Computed values

| Crystal | Symmetry | Case | Method | Remark | Result |
|---|---|---|---|---|---|
| a-InGaZnO4 at a low density of 4.75 g/cm³ | - | Zn atom (bonded to 3 O; 2.43 Å from the defect) at two interstitial H from a split H2 (charge 0; as one H on metal and a hydroxyl; the metals nearest to either H are In at 1.7 Å, Zn at 2.4 Å, Zn at 2.4 Å, In at 2.8 Å and Zn at 3.4 Å) | r2SCAN | such values missed their lab check; a learned potential made the glass; the structure isn't a minimum in HSE06 | quadrupole coupling C_Q of ⁶⁷Zn -50.3 MHz; field-gradient asymmetry η 0.84 |
| rhombohedral lanthanum aluminium oxide | - | Y_Al center | DD-RSH-CAM | - | emission width at 300 K (electron capture at charge +1) 0.79 eV |
| bond scission step CHC* → C2* + H* on the Al/Rh-terminated (110) facet of RhAl decorated with Al adatoms at 15.8 nm⁻² | - | surface cell area 1.01 nm² | harmonic transition-state theory on RPBE//rev-vdW-DF2 | the surface itself rearranges | log10 of the backward rate constant in s⁻¹ (300 °C, per site at unit coverages) 2.8 |
| [SiO(C7H4O3)(OH)2]²⁻(aq) | - | tetrahedral, singlet, ligand bound by 1 phenolic O; ligand, in any protonation state: salicylate | ωB97M-V/SMD//B3LYP-D4 with no outer waters | - | HOMO energy -8.636 eV; LUMO energy (may be a diffuse state) 0.924 eV; continuum solvation energy -824.2 kJ/mol; dipole moment (about the center of mass) 17.43 D |
| sphalerite (zinc monosulfide) | - | Zr_Zn center | G0W0@r2SCAN + r2SCAN relaxation energies | less sure for a partly filled d or f shell; the host's gap may be too narrow; not converged with the cell's size; not checked against measurements | transition level above valence band (+2/+1) 2.08 eV |
| Sr-doped antipolar Pbca HfO2 (Sr on 6.25% of cation sites, compensating vacancies on 3.12% of O sites) with the dopants filling adjacent cation planes normal to the polar-phase c axis one after another | - | Hf30Sr2O62 supercell, zero stress | HSE06 on r2SCAN+rVV10 geometries | not checked against measurements | highest filled level relative to the polar Pca21 phase's (aligned at the anions) -0.05 eV; lowest empty level relative to the polar Pca21 phase's (aligned at the anions) 0.01 eV |
| Si3N4 capped with SiO2 | - | Si atom (bonded to 3 N at 1.75 to 1.79 Å and 1 Si at 2.42 Å; 1.5 Å from the defect's centre; 0.5 Å into the amorphous Si3N4 from the interface) at an O vacancy (charge -1; spin moment 1 μB; 0.3 Å into the amorphous Si3N4 from the interface) in a stack | PBEsol ΔSCF on HSE06 geometries | atoms' shifts narrowly missed their lab check; one small model of the interface; the mean of any spin-split line; the carrier is trapped on other atoms nearby; the frozen core made Si's shifts 12% too large in test molecules | core-level Si 2p binding-energy shift (relative to the mean line inside the amorphous Si3N4 without the defect) -0.51 eV |
| amorphous In3GaZn2O8 with an amorphous HfO2 overlayer | - | Hf atom (bonded to 6 O at 1.98 to 2.30 Å; 3.4 Å from the defect's centre; at the interface) at an O vacancy with added 2 H (charge +4; 0.7 Å into the amorphous HfO2 from the interface) in a stack | HSE06 ΔSCF | atoms' shifts narrowly missed their lab check; one small model of the interface; includes a wider rearrangement of the stack; the passivant doesn't stay bonded at the defect; the frozen core made Hf's shifts 21% too large in test molecules | core-level Hf 4f binding-energy shift (relative to the mean line inside the amorphous HfO2 without the defect) 0.55 eV |
| a-In–Ga–Zn–O with cation ratio In:Ga:Zn = 5:1:6 | - | Zn atom (bonded to 4 O; 3.17 Å from the defect) at an O vacancy (charge +2; the missing O was bonded to 2 In and 2 Zn; nearest metals In at 2.2 Å, Zn at 2.5 Å, Zn at 2.5 Å, Zn at 2.9 Å and Zn at 3.2 Å) | r2SCAN | not checked against measurements; a learned potential made the glass; includes a lasting rearrangement of the glass; without the cell's charged background, about 0.2 eV higher per unit of positive charge; with the core hole its sign may differ | initial-state Zn 1s binding-energy shift (relative to its element's mean in the defect-free film) -0.08 eV; initial-state Zn 1s binding-energy shift (relative to the same atom without the defect) -0.05 eV |
| amorphous Ga-Zn oxide (Ga:Zn = 2:1) | - | O atom (neighbours Ga at 1.84 Å (which has 4 O), Ga at 1.94 Å (5 O), Zn at 2.03 Å (5 O), Zn at 2.15 Å (5 O)), defect-free, quenched sample 2, 1 eV broadening, energy scale calibrated to ZnO's measured peak | r2SCAN with a full core hole | such values missed their lab check; a learned potential made the glass | onset of the O K-edge absorption (where the cross-section reaches 0.25 Mb) 532.79 eV; centroid of the O K-edge absorption (over 528 to 548 eV) 539.07 eV; peak energy of the O K-edge absorption (1st of 3 peaks) 534.9 eV; peak energy of the O K-edge absorption (2nd of 3 peaks) 537.5 eV; peak energy of the O K-edge absorption (3rd of 3 peaks) 541.4 eV |
| interstitially incorporated K in amorphous Cu50Ta50 | - | atom relaxed after insertion at the largest voids, unweighted mean over sites | r2SCAN | this method missed its lab check; a learned potential made the glass; single hops understate the barrier to diffusion | barrier of the easiest single hop 1.44 eV |
| cleavage of the Ge–Si bond by aqueous OH⁻ in the Ge(SiH3)(OH)2-SiH3 cluster model of SiGe | - | 1 M etchant, 2 more waters treated explicitly, associative channel | PBE0-D3(BJ)/SMD//B3LYP-D4 | this method missed its lab check; ωB97M-V's barriers for Ge and SiGe are far above those from measured etch rates | Gibbs energy barrier at 25 °C (largest rise from the reactants or any minimum reached first) 61.4 kJ/mol; log10 of the Eyring rate per bond in s⁻¹ (25 °C, 1 mol/L of etchant) 2.0 |
| second TS of F⁻-induced Ge–O bond scission in aqueous Ge(OH)3-OGe(OH)3 (a molecular model of GeO2) | - | 4 further explicit waters, etchant at 1 mol/L, associative path; at this point: H transfer | B3LYP-D4/C-PCM | - | Ge-O distance (bond to the leaving group) 1.930 Å; magnitude of the imaginary frequency 652 cm-1 |
| nickel disilicide (NiSi2) | Fm-3m | Li_Si center, chemical-potential range limited by precipitation of the pure elements or by vacancies forming spontaneously, without other compounds as competing phases | r2SCAN | not checked against measurements; may not be converged with the cell's size | solution energy (Ni-rich, Li from bulk Li) -1.39 eV; solution energy (Si-rich, Li from bulk Li) -1.22 eV |
| O vacancy plus Cl close to the interface between orthorhombic-phase HfO2(100) and amorphous SiO2 | - | in orthorhombic HfO2, 0.7 Å from interface 1 | r2SCAN | one site in one model; shallow levels aren't counted | stable charge with the Fermi level at the VBM of orthorhombic HfO2 1 e; stable charge with the Fermi level at the CBM of orthorhombic HfO2 -1 e |
| copper (Cu) | Fm-3m | substitutional Ti-F pair (both on Cu sites), 1.90 Å pair in a 108-site cell, parent sites 2.53 Å apart, 4 host atoms common to both first shells | r2SCAN | - | shortest F-Cu distance 2.37 Å; displacement of F off the lattice site 0.55 Å |
| ZrSiO4 | I41/amd | Ge migration by the interstitial mechanism, path: the lowest for long-range travel along one line, charge 0 | PBEsol | a rival form or path lies close; not checked against measurements | lowest principal value of the saddle's elastic dipole less the ground state's orientation average (positive if it expands the crystal) -4.3 eV; middle principal value of the saddle's elastic dipole less the ground state's orientation average (positive if it expands the crystal) 2.8 eV; highest principal value of the saddle's elastic dipole less the ground state's orientation average (positive if it expands the crystal) 4.2 eV |
| Ru(0001), with a quarter layer of O in hcp hollows (2×2) | - | band of the antisymmetric C-H stretch of CH3 bonded to N (the higher in wavenumber of 2 such; one mode per cell) at the reacting site after the step SiMe3(NMe2) → SiMe3* + NMe2*, 1.0 nm² cell | rev-vdW-DF2 | the product may have lower forms | mean length of the stretching bonds 1.100 Å |
| bare monoclinic ZrO2(-111) | - | N atom (bonded to H, C and Si, and to Zr of the surface) of intact adsorbed SiH2(NHtBu)2, coverage 0.75 per nm² | HSE06 ΔSCF on r2SCAN+rVV10 geometries | not checked against measurements | core-level N 1s binding-energy shift (relative to N bonded to H, C and Si in gaseous SiH2(NHtBu)2) 0.08 eV |
| Ga3AlP4 | P-43m | Ti_Al center, chemically ordered alloy | HSE06 | this method missed its lab check on levels | emission width at 300 K (electron capture at charge +1) 0.23 eV |
| 4-atom tin cluster adsorbed on the α-cristobalite SiO2(101) surface bearing 2.4 trimethylsiloxy and 2.4 OH groups per nm² | - | lowest-energy structure found, unreacted with the surface | r2SCAN+rVV10 | this method missed its lab check; an atom lies within the surface; may include a change of the surface itself; includes the cost of raising sunken adatoms to the surface | binding energy per atom against isolated adatoms (positive if bound) 1.72 eV; energy to detach one atom as an isolated adatom 2.96 eV |
| clean NiSi(010) slab (Miller indices referred to the Pnma cell with b shortest) | - | C atom (bonded to 3 H and C; one of 2 alike) of intact adsorbed ZnEt2, adsorption density 0.44 nm⁻² | PBEsol ΔSCF on r2SCAN+rVV10 geometries | not checked against measurements; the thin slab distorts; the surface is metastable, as it has a lower form; at best metastable, as a reacted form is lower | core-level C 1s binding-energy shift (relative to C bonded to 3 H and C in gaseous ZnEt2, after adding the adsorbate-free surface's work function) -1.60 eV |
| N vacancy plus F close to the interface between Si3N4 and a polar face of GaN | - | GaN(0001)/a-Si3N4, Ga face, interface 1, distance 1.2 Å into a-Si3N4 | HISS | one site in one model; shallow levels aren't counted | stable charge with the Fermi level at the VBM of GaN 2 e; stable charge with the Fermi level at the CBM of GaN 0.00 e |
| regular Si-Si bond with an added N atom near the SiO2/Si0.5Ge0.5(001) interface, Si0.5Ge0.5 strained to Si | - | 1.6 Å from interface 1 on the Si0.5Ge0.5 side | HISS | one site in one model; a metastable level in HSE06; its rebonding leaves an atom further out short of a bond; the same calculation in HSE06 missed its lab check | transition level above valence band of Si0.5Ge0.5 (0/-1) 0.43 eV |
| a-In–Ga–Zn–O with cation ratio In:Ga:Zn = 1:4:1 | - | O atom (bonded to 1 In and 2 Ga; 3.12 Å from the defect) at an O vacancy (charge 0; the missing O was bonded to 2 Ga; nearest metals Ga at 1.7 Å, Ga at 1.7 Å, Zn at 2.7 Å, Ga at 2.9 Å and Zn at 3.1 Å) | HSE06 on r2SCAN geometries | such values missed their lab check; a learned potential made the glass | quadrupole coupling C_Q of ¹⁷O 5.66 MHz |
| α-aluminum(III) oxide | R-3c | Ca_Al–V_O, charge 0, spin 1/2, about C1 symmetry, nucleus: O with 4 Al at 1.87 to 1.98 Å, 3.28 Å from the atom with the most spin | r2SCAN on HSE06 geometries | in a test radical the isotropic part was over 25% off the all-electron value | isotropic ¹⁷O hyperfine coupling a -41.1 MHz; axial ¹⁷O hyperfine coupling b (A∥ = a + 2b) -6.85 MHz |
| gaseous SiHFI | - | name: fluoroiodosilyl radical | binary-encounter-Bethe (BEB) theory on G0W0 levels//ωB97X-D3(BJ) | not checked against measurements | electron energy at the peak of the ionization cross section 64 eV |
| bare cubic TaN(100), distorted | - | C atom (bonded to 3 C) of intact adsorbed Ru(EtCp)2, coverage 0.65 per nm² | r2SCAN on r2SCAN+rVV10 geometries | the thin slab distorts; the surface is metastable, as it has a lower form; a lower magnetic state wasn't used; partly dissociated, with a bond stretched by over 18%; a bond of the surface opens | Bader charge of C (ground state) 0.01 e; Bader charge of C (with the core hole, counting its charge) -1.23 e; adsorbate's gain of Bader electrons with the core hole (which overstates the charge transfer) 0.90 |
| an extra Ar atom in amorphous MoN | - | mean over cells | r2SCAN | not checked against measurements; a saddle's energy may be too low, if the glass itself settled; leaves out a cell with no converged saddle; a learned potential made the glass | zero-point correction to the activation energy of permeation (from Ar gas) 0.04 eV |
| Zn at the Σ9 (114)[1-10] symmetric tilt grain boundary in bcc W | - | replacing W, 4.69 solute atoms per nm² | LAK + Landauer transport | the same calculation in r2SCAN missed its lab check on pure metals' clean boundaries; may not be converged | specific resistance added to the clean boundary's 0.55 fΩ m²; specific resistance 2.10 fΩ m²; mean electron reflection probability 61.6 %; Landauer conductance per area 0.2936 ×10¹⁵ S/m² |
| Cu substituting for one Ti atom at a depth of 3.8 Å in Si/Ti-terminated Ti5Si3(0001) | - | - | BEEF-vdW on rescaled rev-vdW-DF2 geometries | the same calculation in rev-vdW-DF2 missed its lab check on pure metals | substitution energy (Cu taken from solid Cu, Ti returned to solid Ti) 1.45 eV |
| HfCp(NMe2)3 adsorbed on amorphous HfO2 with 6.7 F per nm² | - | associative (non-dissociative) adsorption at 0.84 nm⁻² | r2SCAN+rVV10 | one small patch, and a learned potential made the glass; the surface is metastable, as it has a lower form | net Bader charge on the adsorbate 0.19 e; vacuum level shift on adsorption -1.32 eV |